Computed values

At the transition-state theory on rev-vdW-DF2//r2SCAN+rVV10 level, TiCl4 adsorbed on a full inhibitor layer of acetylacetone (enol) (bound by Hacac → C5H7O2* + ½ H2; 2.5 per nm²), less one molecule per cell, on clean ruthenium (0001) surface (1.57 nm² cell, gas at 10 Pa) (remark: not checked against measurements; with estimated vibrations) shows a log10 of the equilibrium fractional coverage by the intact molecule, ignoring reactions (250 °C) of -2.9. According to transition-state theory on optB88-vdW//r2SCAN+rVV10, Mo(C6H6)2 adsorbed on a full inhibitor layer of butanethiol (bound by BuSH → C4H9S* + ½ H2; 5.9 per nm²) on clean molybdenum (110) surface (1.54 nm² cell, gas at 10 Pa) (remark: not checked against measurements; a structure isn't fully relaxed; with estimated vibrations) has a log10 of the equilibrium fractional coverage by the intact molecule, ignoring reactions (250 °C) of -9.6. At the transition-state theory on ωB97M-V//r2SCAN+rVV10 level, Mo(CO)6 adsorbed on a full inhibitor layer of benzotriazole (bound by benzotriazole + NH2* → C6H4N3* + NH3; 3.4 per nm²) on amorphous Si3N4 with 4.3 NH2 and 4.3 NH per nm² (1.16 nm² cell, gas at 10 Pa) (remark: not checked against measurements; one patch of a glass that a learned potential made; the slab has a lower form; with estimated vibrations) shows a log10 of the equilibrium fractional coverage by the intact molecule, ignoring reactions (250 °C) of -6.6. At the transition-state theory on r2SCAN+rVV10 level, MoOCl4 adsorbed on a full inhibitor layer of butanal (bound by butanal → C4H7O* + ½ H2; 4.0 per nm²), less one molecule per cell, on clean tungsten (110) surface (1.48 nm² cell, gas at 10 Pa) (remark: not checked against measurements; with estimated vibrations) shows a log10 of the equilibrium fractional coverage by the intact molecule, ignoring reactions (400 °C) of 0.0. According to transition-state theory on optB88-vdW//r2SCAN+rVV10, Si2H6 adsorbed on dehydrated amorphous SiO2 with 1.4 free OH groups per nm² and strained, exposed Si atoms (1.45 nm² cell, gas at 10 Pa) (remark: not checked against measurements; a lower, reacted state exists; one patch of a glass that a learned potential made; the slab has a lower form) has a log10 of the equilibrium fractional coverage by the intact molecule, ignoring reactions (250 °C) of -5.7. At the transition-state theory on HSE06-D3(BJ)//r2SCAN+rVV10 level, dichlorobis(cyclopentadienyl)hafnium adsorbed on a full inhibitor layer of butanethiol (bound by BuSH + OH* → C4H9S* + H2O; 3.3 per nm²), less one molecule per cell, on amorphous HfO2 with 6.7 OH per nm² (1.19 nm² cell, gas at 10 Pa) (remark: not checked against measurements; one patch of a glass that a learned potential made; with estimated vibrations) shows a log10 of the equilibrium fractional coverage by the intact molecule, ignoring reactions (250 °C) of -5.7. At the transition-state theory on ωB97M-V//r2SCAN+rVV10 level, H2 adsorbed on O-Ru(CO)3(tmm·H)* on amorphous Al2O3 (7.2 OH nm⁻²) formed by chemisorption of Ru(tmm)(CO)3 at a surface O-H site (1.11 nm² cell, gas at 10 Pa) (remark: not checked against measurements; one patch of a glass that a learned potential made; the precursor's own reaction is doubtful; the slab has a lower form) shows a log10 of the equilibrium fractional coverage by the intact molecule, ignoring reactions (250 °C) of -7.5. At the transition-state theory on r2SCAN+rVV10 level, bis(tert-butylimido)bis(dimethylamido)molybdenum adsorbed on a full inhibitor layer of pyridine (bound by pyridine → C5H4N* + ½ H2; 4.5 per nm²) on TiN(100) (clean surface) (1.78 nm² cell, gas at 10 Pa) (remark: not checked against measurements; with estimated vibrations) shows a log10 of the equilibrium fractional coverage by the intact molecule, ignoring reactions (250 °C) of -9.9. At the transition-state theory on rev-vdW-DF2//r2SCAN+rVV10 level, (dimethylamino)trimethylsilane adsorbed on (3 NH2 + 1 NH3) per 4 top Al atoms on AlN(0001) (1.00 nm² cell, gas at 10 Pa) (remark: not checked against measurements; the polar slab has an unscreened field) shows a log10 of the equilibrium fractional coverage by the intact molecule, ignoring reactions (250 °C) of -8.8. At the transition-state theory on r2SCAN+rVV10 level, bis(ethylcyclopentadienyl)ruthenium adsorbed on a full inhibitor layer of butanal (bound by butanal + H* → C4H9O*; 3.0 per nm²) on hydroxylated (-111) surface of monoclinic ZrO2, with 4.5 bridging OH groups per nm² (1.33 nm² cell, gas at 10 Pa) (remark: not checked against measurements; with estimated vibrations) shows a log10 of the equilibrium fractional coverage by the intact molecule, ignoring reactions (250 °C) of -8.2. At the transition-state theory on optB88-vdW//r2SCAN+rVV10 level, Hf(NO3)4 adsorbed on amorphous MoO3 surface bearing 4.1 OH groups per square nanometer, a model of the native oxide on Mo metal (1.46 nm² cell, gas at 10 Pa) (remark: not checked against measurements; one patch of a glass that a learned potential made) shows a log10 of the equilibrium fractional coverage by the intact molecule, ignoring reactions (250 °C) of -3.5. According to transition-state theory on optB88-vdW//r2SCAN+rVV10, H2O adsorbed on a full inhibitor layer of (dimethylamino)trimethylsilane (bound by SiMe3(NMe2) + H* → SiC3H9* + C2H7N; 2.8 per nm²) on Cu2O(100) surface bearing 5.6 bridging OH groups per nm², representing the native oxide of copper (1.43 nm² cell, gas at 10 Pa) (remark: r2SCAN+rVV10 missed its lab check on layers' densities and losses) has a log10 of the equilibrium fractional coverage by the intact molecule, ignoring reactions (250 °C) of -11.2. At the transition-state theory on r2SCAN+rVV10 level, (cyclopentadienyl)tris(dimethylamido)hafnium adsorbed on a full inhibitor layer of hexafluoroacetylacetone (enol) (bound by Hhfac → C5HO2F6* + ½ H2; 2.7 per nm²), less one molecule per cell, on bare Cu(111) (1.48 nm² cell, gas at 10 Pa) (remark: not checked against measurements; the inhibitors move aside, over an unknown barrier; with estimated vibrations) shows a log10 of the equilibrium fractional coverage by the intact molecule, ignoring reactions (250 °C) of -4.1. According to transition-state theory on r2SCAN+rVV10, MoO2Cl2 adsorbed on a full inhibitor layer of butanethiol (bound by BuSH + OH* → C4H9S* + H2O; 3.1 per nm²), less one molecule per cell, on amorphous Ta2O5 with 4.7 OH per nm² (1.27 nm² cell, gas at 10 Pa) (remark: not checked against measurements; one patch of a glass that a learned potential made; the slab has a lower form; with estimated vibrations) has a log10 of the equilibrium fractional coverage by the intact molecule, ignoring reactions (400 °C) of -6.0. According to transition-state theory on r2SCAN+rVV10, MoO2Cl2 adsorbed on a full inhibitor layer of butanethiol (bound by BuSH + OH* → C4H9S* + H2O; 4.1 per nm²) on OH-terminated a-WO3 (4.1 OH/nm²) as a model for tungsten native oxide (1.46 nm² cell, gas at 10 Pa) (remark: not checked against measurements; one patch of a glass that a learned potential made; with estimated vibrations) has a log10 of the equilibrium fractional coverage by the intact molecule, ignoring reactions (400 °C) of -7.9.